DFT results

crystal, system, theory, remark, result
gas-phase reaction YCp2(SMe) → YCp2 + SMe, -, a collision-limit estimate on ωB97M-V//PBE0-D3(BJ), not checked against measurements, upper-limit estimate of log10(k_∞ / s⁻¹) at T = 200 °C -24.1; upper-limit estimate of log10(k_∞ / s⁻¹) at T = 300 °C -16.6; upper-limit estimate of log10(k_∞ / s⁻¹) at T = 400 °C -11.3
4H-silicon carbide, "Nb-on-Si substitution (Nb_Si), Wyckoff 2a site with 4 C neighbours, mean distance 1.88 Å, under the most favourable growth conditions, Δμ_Nb = -1.28 eV and Δμ_Si = -0.59 eV relative to the elemental phases", r2SCAN with HSE06 band edges, the defect may not keep this charge in a larger cell; not checked against measurements, charge-state -2 formation energy (E_F at the VB maximum) 10.70 eV
amorphous In-Zn oxide (In:Zn = 1:5), "O atom (bonded to 4 Zn; 2.57 Å from the defect) at an O vacancy holding one H (charge +1; as H on metal; the missing O was bonded to 4 Zn; nearest metals Zn at 1.8 Å, Zn at 1.8 Å, Zn at 2.4 Å, Zn at 2.9 Å and Zn at 3.1 Å)", r2SCAN meta-GGA, such values missed their lab check; a learned potential made the glass, ¹⁷O quadrupolar coupling constant C_Q 2.65 MHz; electric-field-gradient (EFG) asymmetry η 0.64
an O vacancy in amorphous InGaZnO4 (cooled at 270 K/ps), 168-atom sample no. 3, HSE06 hybrid DFT, a learned potential made the glass; not checked against measurements; the RPA puts such levels lower in energy, E_C − ε(+2/0) with each charge state at its lowest-energy site 0.15 eV